First-principles data

1. Co1 Mg1 (Pm-3m): PBEsol density of states within about 0.2 eV of the Fermi level 1.555 states/eV per atom, mean Fermi velocity 2.429 10⁵ m/s, spin polarisation near the Fermi level -83.61 %, largest spin moment on one atom 0.774 μB